1. LiYBr4 [P2/m]: r2SCAN+rVV10 NN Y–Br separation 2.74 Å, NN Li–Br separation 2.75 Å